Simulation summary

Crystal; Case; Functional; Result
intermediate formed when TiBr4 undergoes gas-phase ligand exchange with Al(CH3)2Cl to yield TiBr3Cl and Al(CH3)2Br; singlet state, old and new bonds both present; ωB97X-D3(BJ); "Ti–Br distance (bond broken in the reaction) 2.53 Å; Mayer bond order of the Ti–Br bond broken in the reaction 0.74; Al–Cl distance (bond broken in the reaction) 2.26 Å; Mayer bond order of the Al–Cl bond broken in the reaction 0.64; Ti-Cl bond distance (bond that forms during the reaction) 2.48 Å; Mayer bond order for the titanium–chlorine bond established in the course of the reaction 0.62"
the gas-phase ligand exchange TiBr4 + AlCl3 → TiBr3Cl + AlBrCl2; -; ωB97X-D3(BJ); "r(Ti–Br) of the reacting bond in the first reactant 2.30 Å; Ti-Br Mayer BO (reacting bond, reactant 1) 1.24; Ti partial charge in the first reactant (Hirshfeld scheme) 0.30 e; separation between the Al and Cl atoms of the second reactant's reacting bond 2.07 Å; Al-Cl Mayer BO (reacting bond, reactant 2) 1.27; q_Hirshfeld(Al) in reactant 2 0.54 e"
pre-reaction complex for the gas-phase abstraction reaction TiBr4 + CH3 → TiBr3 + CH3Br; spin multiplicity 2; ωB97X-D3(BJ); "Ti–Br distance (bond broken in the reaction) 2.32 Å; Mayer bond order of the Ti–Br bond broken in the reaction 1.20; C-Br bond distance (bond that forms during the reaction) 3.28 Å; Mayer bond order for the carbon–bromine bond established in the course of the reaction 0.00"
the gas-phase protolysis TiBr4 + H2O2 → Ti(OOH)Br3 + HBr; -; ωB97X-D3(BJ); "r(Ti–Br) of the reacting bond in the first reactant 2.30 Å; Ti-Br Mayer BO (reacting bond, reactant 1) 1.24; Ti partial charge in the first reactant (Hirshfeld scheme) 0.30 e; separation between the H and O atoms of the second reactant's reacting bond 0.97 Å; H-O Mayer BO (reacting bond, reactant 2) 0.98"
reaction of TiBr4 with CH3OH to form Ti(CH3O)Br3 and HBr in the gas phase; -; ωB97X-D3(BJ); "r(Ti–Br) of the reacting bond in the first reactant 2.30 Å; Ti-Br Mayer BO (reacting bond, reactant 1) 1.24; Ti partial charge in the first reactant (Hirshfeld scheme) 0.30 e; separation between the H and O atoms of the second reactant's reacting bond 0.96 Å; H-O Mayer BO (reacting bond, reactant 2) 0.98"
gas-phase insertion pathway from TiBr4 + SiH2 to Ti(SiH2Br)Br3; -; ωB97X-D3(BJ); "Ti–Br distance in the product (broken bond) 3.78 Å; residual Ti···Br Mayer bond order in the product after cleavage of that bond 0.06; interatomic distance R(Ti-Si) of the newly created bond in the product 2.49 Å; Mayer bond order of the product's new titanium–silicon bond 0.94; interatomic distance R(Si-Br) of the newly created bond in the product 2.22 Å; Mayer bond order of the product's new silicon–bromine bond 1.11"
reactant complex (RC) for TiBr4 + HN(CH3)2 → Ti(N(CH3)2)Br3 + HBr (protolysis, gas phase); singlet state; ωB97X-D3(BJ); "Ti–Br distance (bond broken in the reaction) 2.35 Å; Mayer bond order of the Ti–Br bond broken in the reaction 1.13; H–N distance (bond broken in the reaction) 1.02 Å; Mayer bond order of the H–N bond broken in the reaction 0.94; Ti-N bond distance (bond that forms during the reaction) 2.31 Å; Mayer bond order for the titanium–nitrogen bond established in the course of the reaction 0.42"